DFT results

According to r²SCAN, an O atom (bonded to 1 In and 2 Ga; 3.65 Å from the defect) at interstitial H (charge +1; as a hydroxyl; nearest metals Ga at 2.5 Å, Zn at 2.7 Å, In at 2.8 Å, Ga at 3.4 Å and Ga at 3.4 Å) in In-Ga-Zn oxide (amorphous, 1:3:2 metal atomic ratio) (remark: not checked against measurements; a learned potential made the glass; without the cell's charged background, about 0.2 eV higher per unit of positive charge; with the core hole its sign may differ) has an initial-state O 1s core-level binding energy shift relative to the O average in the defect-free film of 0.93 eV and an O 1s binding energy shift without final-state effects, relative to the same atom in the absence of the defect of 0.22 eV.